DFT-r2SCAN run on CdCs4H2Sb2Zn [Pm], -0.5% uniaxial strain along [001] finished: E_strained − E_unstrained = 0.053 meV/atom, uniaxial stress σ (positive in tension) = -0.066 GPa